Simulation summary

r²SCAN with hybrid band edges run on interface between amorphous Nb₂O₅ and WSe₂ monolayer (remark: a learned potential made the glass; this method failed its lab check) finished: CBO (barrier for electrons) = -0.594 eV, VBO (barrier for holes) = 4.099 eV